{"formula": "CsCuFe2Cl8", "sg": "C2/m", "xc": "r²SCAN+U+rVV10 shifted to the HSE06 gap", "refractive index at long wavelengths": 2.01, "electronic permittivity": 4.05, "birefringence at long wavelengths": 0.399, "birefringence at 589 nm": 0.667, "onset of direct absorption at 1 per μm [eV]": 1.65, "calculated onset above band gap [eV]": 0.00}
{"formula": "Ti4NbRu", "sg": "C2/m", "xc": "r2SCAN", "remark": "metallic, and in good metals electrons carry most of the heat", "bulk over shear modulus": 2.58, "longitudinal sound speed [km/s]": 5.93, "transverse sound speed [km/s]": 3.00, "mean sound speed [km/s]": 3.36, "Debye temperature [K]": 395, "minimum lattice thermal conductivity [W/(m K)]": 1.0}
{"formula": "Sr3MgPt8", "sg": "R3m", "xc": "r2SCAN", "plasma frequency [eV]": 3.99, "rms Fermi velocity [×10⁵ m/s]": 4.68, "resistivity times mean free path [×10⁻¹⁶ Ω m²]": 15.6, "lowest plasma frequency [eV]": 3.96, "highest plasma frequency [eV]": 4.00, "resistivity times mean free path along best axis [×10⁻¹⁶ Ω m²]": 15.3}
{"formula": "ordered HgTe0.8S0.2", "sg": "R3m", "xc": "r²SCAN+rVV10", "elastic constant (C11) [GPa]": 66.3, "elastic constant (C12) [GPa]": 35.9, "elastic constant (C13) [GPa]": 32.1, "elastic constant (C33) [GPa]": 71.5, "elastic constant (C44) [GPa]": 10.1, "elastic constant (C14) [GPa]": -6.5}